MgCo6P4 [P-6m2], Sb substituting for P (9-fold site), 1 in 12 | r2SCAN | lattice parameter a 6.593 Å | lattice constant c 3.362 Å | average distance from the dopant site to its 9 nearest neighbors 2.434 Å | change in cell volume per atom 3.593 %
CaAl2Te4 [Cccm], Si substituting for Al, 1 in 12 | r2SCAN | lattice parameter a 6.766 Å | unit-cell edge length b 11.56 Å | lattice constant c 11.53 Å | average distance from the dopant site to its 4 nearest neighbors 2.652 Å | change in cell volume per atom -0.089 %
CuMn₅S₈ [No. 216] | PBEsol | lattice parameter a 9.540 Å
Ba₂Zn₂GeSn [No. 187], substitutional Bi on the Sn site, 1 in every 4 substituted | r2SCAN | lattice parameter a 4.566 Å | lattice constant c 9.927 Å | average distance from the dopant site to its 3 nearest neighbors 2.748 Å | change in cell volume per atom 0.476 %
titanite-type CaGe₂O₅ [No. 15], substitutional Cr on the Ca site, 1 in every 4 substituted | HSE06 | lattice parameter a 6.469 Å | unit-cell edge length b 8.751 Å | lattice constant c 6.926 Å | average distance from the dopant site to its 7 nearest neighbors 2.378 Å | change in cell volume per atom -2.007 %
Fe6Co3Pt4Ni3 [Cmmm], Al substituting for Fe (next to 2 Co, 4 Fe, 2 Ni and 4 Pt), 1 in 12 | r2SCAN | lattice parameter a 7.281 Å | unit-cell edge length b 7.449 Å | lattice constant c 7.415 Å | average distance from the dopant site to its 12 nearest neighbors 2.659 Å | change in cell volume per atom 0.217 %
HgZn₃Se₄ [No. 156], substitutional Ga on the Hg site, 1 in every 4 substituted | r2SCAN | lattice parameter a 4.062 Å | lattice constant c 13.57 Å | average distance from the dopant site to its 4 nearest neighbors 2.494 Å | change in cell volume per atom -0.341 %
AgCoTe₂ [No. 166] | r2SCAN | lattice parameter a 3.801 Å | lattice constant c 23.87 Å | density 7.038 g cm⁻³ | average nearest-neighbor distance ⟨d_NN⟩ 2.584 Å | average distance from Co to its 6 nearest neighbors 2.554 Å
MgLa₂CoC [No. 123] | r2SCAN | lattice parameter a 5.481 Å | lattice constant c 3.651 Å
W₂Mo₉ [No. 12] | r2SCAN | lattice parameter a 9.975 Å | unit-cell edge length b 3.163 Å | lattice constant c 11.38 Å | density 11.81 g cm⁻³ | average nearest-neighbor distance ⟨d_NN⟩ 2.733 Å | β (conventional cell) 105.2 deg
Zr₂GaN [No. 166] | r2SCAN | lattice parameter a 3.265 Å | lattice constant c 20.88 Å | density 6.882 g cm⁻³ | average nearest-neighbor distance ⟨d_NN⟩ 2.430 Å | average distance from Ga to its 12 nearest neighbors 3.084 Å
SrLaAsSe [No. 160], substitutional Bi on the Se site, 1 in every 7 substituted | r2SCAN | lattice parameter a 4.456 Å | lattice constant c 21.72 Å | average distance from the dopant site to its 6 nearest neighbors 3.288 Å | change in cell volume per atom 1.698 %